Simulation summary

Q: What does ωB97M-V/SMD//B3LYP-D4 give for the aqueous cleavage of the Si-H bond of SiH2(NH2)-H (a cluster model of hydrogen-rich nitride or polysilazane) by HF (extra explicit waters: 3, etchant: 1 M, mechanism: associative) (remark: this method missed its lab check)?
A: The electronic energy of the exit-channel complex relative to the separated-reactant asymptote is -164.2 kJ mol⁻¹.